First-principles data

Ca3GdSi8 [P-4m2] | r2SCAN meta-GGA | magnetization M 0.00 μ_B/atom
SrMnAs [P6_3/mmc] | r2SCAN meta-GGA | magnetization M 0.00 μ_B/atom
RbGd2CuS4 [Cmcm] | DFT (PBE) | magnetization M 0.00 μ_B/atom
Sr2MnSnO6 [R-3] | r2SCAN meta-GGA | magnetization M 0.00 μ_B/atom
LuTaO4 (lutetium tantalate) [Pnc2] | r2SCANh | magnetization M 0.00 μ_B/atom
LiSrAs [P6_3/mmc] | r2SCAN meta-GGA | magnetization M 0.00 μ_B/atom
V(P2)(PO4) [P4/n] | r2SCAN+U | magnetization M 0.00 μ_B/atom
CsTlIn2Te4 [I422] | r2SCAN+rVV10 | magnetization M 0.00 μ_B/atom
LiBeBN2 [Cmme] | r2SCAN meta-GGA | magnetization M 0.00 μ_B/atom
KBaCaNbO5 [P4/nmm] | r2SCAN meta-GGA | magnetization M 0.00 μ_B/atom
BiW3O9 [Cmcm] | r2SCAN meta-GGA | magnetization M 0.00 μ_B/atom
CaOsSb [Pnma] | r2SCAN meta-GGA | magnetization M 0.00 μ_B/atom
K3Mn4F12 [P4/mmm] | r2SCAN+U | magnetization M 1.00 μ_B/atom
RbVTcO5 [C2/c] | r2SCAN+U | magnetization M 0.38 μ_B/atom
K3Cr4O8 [R-3m] | DFT (PBE) | magnetization M 0.73 μ_B/atom
PtIrF8 [P-1] | r2SCAN meta-GGA | magnetization M 0.00 μ_B/atom
UBN2 [P21/m] | r2SCAN meta-GGA | magnetization M 0.00 μ_B/atom
As2Cl4 [P-1] | r2SCAN+D4 | magnetization M 0.00 μ_B/atom
TlSbF6 [R-3] | PBE0 | magnetization M 0.00 μ_B/atom
UTa4N5 [R-3m] | r2SCAN meta-GGA (remark: the magnetic order is undecided) | magnetization M 0.19 μ_B/atom
Mg2HgZnPo4 [I-4] | r2SCAN+rVV10 | magnetization M 0.00 μ_B/atom
RbGeBr3 (rubidium germanium bromide) [I4/mcm] | r2SCAN+rVV10 | magnetization M 0.00 μ_B/atom
ThV2Ge2 [I4/mmm] | r2SCAN meta-GGA | magnetization M 0.00 μ_B/atom
LaBO3 [Pm-3m] | r2SCAN meta-GGA | magnetization M 0.00 μ_B/atom